Calculated properties

Co8Mn4TaV3 (Pm-3m, No. 221)
functional: DFT (r2SCAN)
atomic volume: 12 Å³/atom